Calculated properties

Nb2N in P-31m, no. 162, Sc diffusion by exchange with a vacancy, substituting for Nb, as a complex with a vacant Nb site
functional: PBEsol on r2SCAN geometries
remark: the same calculation in r2SCAN missed its lab check
Q at fixed vacancy concentration: 3.25 eV

clean NiSi(010) surface (indexed in Pnma with b as the shortest axis), Si atom (bonded to 2 H and 2 N, and to 2 Ni of the surface) of intact adsorbed SiH2(NHtBu)2, adsorbed at an areal density of 0.44/nm²
functional: PBEsol ΔSCF on r2SCAN+rVV10 geometries
remark: not checked against measurements; the thin slab distorts; the surface is metastable, as it has a lower form
core-level Si 2p3/2 binding-energy shift (relative to Si bonded to 2 H and 2 N in gaseous SiH2(NHtBu)2, after adding the adsorbate-free surface's work function): -0.32 eV

a-InGaZnO (In:Ga:Zn = 1:2:1), O atom (bonded to 1 Ga and 2 Zn; 3.50 Å from the defect) at interstitial H (charge -1; as a hydroxyl; nearest metals In at 2.6 Å, In at 2.6 Å, Ga at 2.7 Å, Ga at 2.8 Å and Ga at 3.0 Å)
functional: r2SCAN
remark: such values missed their lab check; a learned potential made the glass; metals trap two of the electrons, and in HSE06 such forms are almost never as stable as charge +1; includes a lasting rearrangement of the glass
nuclear quadrupole coupling constant C_Q of ¹⁷O: 4.35 MHz
quadrupolar asymmetry parameter η_Q: 0.48

product complex for the gas-phase ligand-exchange reaction WH3Cl3 + AlH3 → WH4Cl2 + AlH2Cl, 2S+1 = 1
functional: ωB97X-D3(BJ)
distance between the W and Cl atoms whose bond is broken in the reaction: 4.14 Å
Mayer bond order of the reaction's scissile W–Cl bond: 0.00
distance between the Al and H atoms whose bond is broken in the reaction: 3.07 Å
Mayer bond order of the reaction's scissile Al–H bond: 0.00
tungsten–hydrogen distance for the bond that the reaction forms: 1.67 Å
Mayer bond order (MBO) of the W–H bond created during the reaction: 0.91

HfO2 in Pca21, no. 29, Mg-for-Hf substitution neighboring a Ta-for-Hf substitution, charge 0, spin 1/2, about C1 symmetry, nucleus: Hf with 7 O at 2.01 to 2.24 Å, 2.24 Å from the atom with the most spin
functional: HSE06
remark: this charge is never the stable one; the electron may be partly the host's own; the isotropic part lacks core polarization
principal component of A(¹⁷⁷Hf) with the smallest absolute value: -14.5 MHz
intermediate-magnitude principal value of the ¹⁷⁷Hf hyperfine tensor: -15.4 MHz
hafnium-177 hyperfine interaction tensor eigenvalue farthest from zero: -17.1 MHz

aqueous oxidation of the Si-Si bond of SiH2(NH2)-SiH3 (a cluster model of silicon-rich nitride) by HO2⁻, +3 explicit H₂O, c(etchant) = 1 mol/L, stepwise oxidation, alternative to the most favorable path found
functional: ωB97M-V/SMD//B3LYP-D4
remark: this method missed its lab check
ΔG‡(25 °C, largest rise from reactants or any earlier minimum): 46.8 kJ mol⁻¹

Ru in P63/mmc, no. 194, (0001) cleavage through a layer of substitutional Ta on Ru sites, Ta areal density 3.95 nm⁻², i.e. 1 per 4 in-plane primitive cells, uncharged cell, interlayer spacing 2.13 Å at the cut
functional: r2SCAN
rigid decohesion energy at an opening of 2.2 Å: 5.377 J/m²
unrelaxed cleavage energy at full separation: 5.898 J/m²

ordered Ga0.875Al0.125As in F-43m, no. 216, Rh-for-Ga substitution, ordered-alloy cell, site 4a, As coordination number 4, mean interatomic distance to these As atoms 2.46 Å
functional: HSE06
max. stable charge state q: 1 e